Computed values

Formula & Symmetry & Case & experiment & Theory & Remark & Result \\
\hline
ScAuTe$_3$ & Cmc2$_1$, No. 36 & - & - & HSE06+D3(BJ) & - & calculated bandgap 0.00 eV \\
ordered Ba$_{0.5}$Ca$_{0.5}$F & R$\bar{3}$m, No. 166 & - & - & PET-MAD-S 1.6 (machine-learned potential) & - & frequency of the lowest Γ-point optical mode (negative values denote imaginary frequencies) 111.0 1/cm \\
MgSnO$_3$ & P2$_1$/m, No. 11 & on the lattice of MgGeO3 & MgSnO3 (phase not stated): optical gap = 3.38 eV (film, direct allowed, spray-deposited from 1:1 Mg:Sn solution, annealed at 500 C, Tauc plot) & DD-RSH-CAM & - & calculated bandgap 5.00 eV \\
CaY$_2$SnO$_6$ & R3, No. 146 & - & - & DFT (PBEsol) & - & low-frequency dielectric constant 13.5 \\
Co3Ga2B2 & Cmmm & on the lattice of Co3Al2B2 & - & DFT (PBEsol) & - & frequency of the lowest Γ-point optical mode (negative values denote imaginary frequencies) 80.72 1/cm \\
ordered Cs$_{0.5}$K$_{0.5}$InPb & P4mm, No. 99 & - & - & DFT (LDA) & without LO-TO splitting & highest optical phonon frequency at Γ 132 1/cm \\
Mg2NiPd & Fm-3m & - & - & DFT (LDA) & - & volume 14.1 Å^3/atom \\
Mn2Pb & P63/mmc & - & - & DFT (LDA) & - & net magnetic moment μ 1.93 μB per atom \\
Ge$_2$Si$_2$C & R3m, No. 160 & -1.2% biaxial strain in the (0001) plane & - & optB88-vdW & - & D(E) averaged from about 0.2 eV below to about 0.2 eV above E$_F$ 0.138 states/eV per atom \\
SrO$_3$ & Aea2, No. 41 & - & - & TASK & - & electron effective mass 1.64 m0 \\
Ir$_6$Zn$_3$ZrAl$_2$ & Immm, No. 71 & - & - & DFT (PBEsol) & - & volume 14.0 Å^3/atom \\
Ti2GeO6 & P-31m & - & - & DFT (PBEsol) & without LO-TO splitting & highest optical phonon frequency at Γ 737 1/cm \\